Computed values

| Crystal | System | Method | Result |
|---|---|---|---|
| SiO$_{2}$(101) (α-cristobalite, 4.9 single silanols/nm²) | reaction O-GaMe2* + O → O-GaMe(CH2)* + OH (hydrogen abstraction by a radical; following O-H* + GaMe3 → O-GaMe2* + CH4; the grafted Ga is bonded to one O and one OH of the surface), simulation cell of area 1.63 nm² | r²SCAN+rVV10 | ΔZPE (adsorbed reactants → transition state) -0.15 eV; vibrational zero-point contribution to the saddle-point energy relative to the reactants at infinite separation -0.12 eV; zero-point energy correction to the reaction energy (separated reactants to separated products) -0.13 eV |
| Si(100)-2×1 saturated with coadsorbed OH and H (one pair per dimer, all OH on one side of the row) | reaction O-H* + SiH(NMe2)3 → O-SiH(NMe2)2* + HNMe2 (first ligand exchange), simulation cell of area 1.18 nm² | r²SCAN+rVV10 | ΔZPE (adsorbed reactants → transition state) 0.02 eV; vibrational zero-point contribution to the saddle-point energy relative to the reactants at infinite separation 0.05 eV; ZPE correction to the pre-reaction adsorption energy 0.04 eV; zero-point energy correction to the reaction energy (separated reactants to separated products) 0.02 eV |